Calculated properties

SrMn(CO3)2 (No. 148) was studied in HSE, where its high-frequency dielectric constant ε∞ equals 2.73, its RI equals 1.65, its birefringence equals 0.186, its below-gap reflectance equals 0.061 and its electronic polarizability equals 10.6 Å³ per formula unit.
TiV2O7 (Pa-3) was studied in HSE, where its high-frequency dielectric constant ε∞ equals 4.38, its RI equals 2.09, its birefringence equals 0.000, its below-gap reflectance equals 0.125 and its electronic polarizability equals 19.9 Å³ per formula unit.
Within HSE, gamma-P3N5 (Imm2) is found to have a high-frequency dielectric constant ε∞ of 4.65, a RI of 2.16, a birefringence of 0.191, a below-gap reflectance of 0.134 and an electronic polarizability of 9.83 Å³ per formula unit.
Within r²SCAN, WZ aluminum arsenide is found to have a high-frequency dielectric constant ε∞ of 8.20, an ionic dielectric constant of 2.01, a RI of 2.86, a birefringence of 0.056, a below-gap reflectance of 0.233 and an electronic polarizability of 7.72 Å³ per formula unit. When AlAs (phase not stated) is measured, the electronic permittivity is 8.16 (printed as refractive index squared). When AlAs (zincblende, F-43m) is measured, the refractive index is 3.2 (298 K).
dysprosium niobate (DyNbO4) (No. 88) was studied in r²SCAN, where its high-frequency dielectric constant ε∞ equals 4.45, its ionic dielectric constant equals 14.1, its RI equals 2.11, its birefringence equals 0.067, its below-gap reflectance equals 0.127 and its electronic polarizability equals 9.43 Å³ per formula unit.
Within HSE, gadolinium zirconium oxide (Gd4Zr3O12) (No. 1) is found to have a high-frequency dielectric constant ε∞ of 4.12, a RI of 2.03, a birefringence of 0.039, a below-gap reflectance of 0.115 and an electronic polarizability of 31.2 Å³ per formula unit.
Within HSE, magnesium nickel oxide (MgNi2O4) (No. 88) is found to have a high-frequency dielectric constant ε∞ of 5.42, a RI of 2.33, a birefringence of 0.100, a below-gap reflectance of 0.159 and an electronic polarizability of 9.88 Å³ per formula unit.
LiMnO4·3H2O (No. 186) was studied in r2SCAN and r2SCAN+rVV10, where its high-frequency dielectric constant ε∞ equals 2.95, its ionic dielectric constant equals 3.14, its RI equals 1.72, its birefringence equals 0.072, its below-gap reflectance equals 0.070 and its electronic polarizability equals 12.3 Å³ per formula unit.